r²SCAN shifted to the HSE06 gap predicts that Na3MgRu2O6 (P-1) has a n (λ = 589 nm, E at 31° to b) of 1.99, a principal refractive index at 589 nm (axis inclined 26° to c) of 2.00 and a n (λ = 589 nm, E at 61° to b) of 2.43. r²SCAN+rVV10 shifted to the HSE06 gap predicts that PuLiRbS3 (Cmcm) has a na(589 nm) of 3.34, an index of refraction for b-polarized light (589 nm) of 2.22 and an index of refraction for c-polarized light (589 nm) of 3.22.